Calculated properties

At the HSE level, FeRhAs2 (space group Pmn21) shows a density of states within about 0.4 eV of the Fermi level of 0.211 states/eV per atom.
According to HSE, an Au-for-Rh substitution in ScMnRh₂ (space group Fm3̄m, no. 225) (1 in 16) has a density of states within about 0.4 eV of the Fermi level of 0.262 states/eV per atom, a spin polarisation near the Fermi level of -15.60 % and a largest spin moment on one atom of 4.341 μB.
According to r²SCAN, a Zr-for-Ti substitution in Ti₂Nb₂GaC₃ (space group P6₃/mmc, no. 194) (25% Zr) has a density of states within about 0.4 eV of the Fermi level of 0.424 states/eV per atom.
At the OFR2 level, a Co-for-Cr substitution in CrPt₅P (space group P4/mmm, no. 123) (1 in 4) shows a density of states within about 0.4 eV of the Fermi level of 0.659 states/eV per atom, a spin polarisation near the Fermi level of 48.45 %, a net spin moment of the cell of 12.75 μB and a largest spin moment on one atom of 3.215 μB.
According to HSE06+D3(BJ), a Sb-for-S substitution (site 3 of 4) in ordered PtSSe₀.₇₅Te₀.₂₅ (space group Pm, no. 6) (1 in 8) has a density of states within about 0.4 eV of the Fermi level of 0.144 states/eV per atom.
According to HSE, a Cl-for-S substitution (next to 1 Ag and 3 Ni) in Ni₆AgS₈ (space group R3̄, no. 148) (1 in 16) has a density of states within about 0.4 eV of the Fermi level of 0.346 states/eV per atom.
According to r²SCAN, TaMnPt₂ (space group I4/mmm, no. 139) has a density of states within about 0.4 eV of the Fermi level of 0.549 states/eV per atom, a spin polarisation near the Fermi level of -43.24 % and a largest spin moment on one atom of 3.551 μB.
According to GGA-PBEsol, a Co-for-Ru substitution in Ba₃SrRu₂O₉ (space group P3̄m1, no. 164) (1 in 6) (remark: doubtful) has a density of states within about 0.4 eV of the Fermi level of 0.374 states/eV per atom, a spin polarisation near the Fermi level of 1.57 %, a net spin moment of the cell of 3.574 μB and a largest spin moment on one atom of 1.161 μB.
At the r2SCAN+SOC level, Sr9In3O2 (space group P-3) shows a density of states within about 0.4 eV of the Fermi level of 0.768 states/eV per atom.
According to HSE12, B substituting for Al in B2 CoAl (space group Pm-3m) (12.5% B) (remark: doubtful: the k-mesh, or the interpolation on it, may be too coarse) has a density of states within about 0.4 eV of the Fermi level of 0.219 states/eV per atom.
According to HSE, Pd substituting for Ir (11-fold site) in Sc2Hf2Ir3 (space group R-3m) (1 in 21) has a density of states within about 0.4 eV of the Fermi level of 0.258 states/eV per atom.
According to GGA-PBEsol, a neutral Sn-on-Bi antisite in La6SnBi (space group P4/mmm) (32-atom cell) has a density of states within about 0.4 eV of the Fermi level of 1.192 states/eV per atom.
At the optPBE-vdW level, the neutral H interstitial in SrAu₁₁Cu (space group P1̄, no. 2) (26-atom cell) shows a density of states within about 0.4 eV of the Fermi level of 0.263 states/eV per atom.
At the WC level, a Pb-for-Ta substitution in Ta₄N₅ (space group I4/m, no. 87) (1 in 16) shows a density of states within about 0.4 eV of the Fermi level of 0.208 states/eV per atom.
At the HSE level, Sc₃Cu₇Zn₂ (space group R3̄m, no. 166) shows a density of states within about 0.4 eV of the Fermi level of 0.521 states/eV per atom.
At the AM05 level, a neutral C vacancy (site 1 of 2) in Hf4Ti2Al3C3 (space group C2/c) (24-atom cell) shows a density of states within about 0.4 eV of the Fermi level of 0.476 states/eV per atom.
According to HSE, the neutral H interstitial in TaWMo₂N₄ (space group P3̄m1, no. 164) (32-atom cell) has a density of states within about 0.4 eV of the Fermi level of 0.288 states/eV per atom.
According to r2SCAN+D3(BJ)-ATM, Ti₃Ag₃S₈ (space group R3̄m, no. 166) has a density of states within about 0.4 eV of the Fermi level of 0.314 states/eV per atom.
According to HISS, a neutral Mo vacancy in HfTiMoCu (space group P4mm) (32-atom cell) has a density of states within about 0.4 eV of the Fermi level of 0.688 states/eV per atom.
At the GGA-PBEsol level, a neutral Pd vacancy (site 4 of 5) in ScNbPd₁₄ (space group P4/mmm, no. 123) (32-atom cell) shows a density of states within about 0.4 eV of the Fermi level of 0.987 states/eV per atom.
At the optPBE-vdW level, CeMn2Si2 (space group I4/mmm) shows a density of states within about 0.4 eV of the Fermi level of 1.521 states/eV per atom, a spin polarisation near the Fermi level of 9.25 % and a largest spin moment on one atom of 1.767 μB.
According to r2SCAN+SOC, V₁₅Ru (space group Pm3̄m, no. 221) has a density of states within about 0.4 eV of the Fermi level of 1.423 states/eV per atom.
At the r²SCAN level, Ag₄Cu₄PO₅ (space group C2, no. 5) (close pair) (remark: doubtful: the cells may be in different spin or electronic states, so their differences needn't come from the stated change) shows a density of states within about 0.4 eV of the Fermi level of 0.141 states/eV per atom, a net spin moment of the cell of 3.994 μB and an interaction energy of the pair (negative for attraction) of -2.456 eV.
At the r2SCAN-L level, Al₈C₃N₄ (space group R3̄m, no. 166) shows a density of states within about 0.4 eV of the Fermi level of 0.092 states/eV per atom.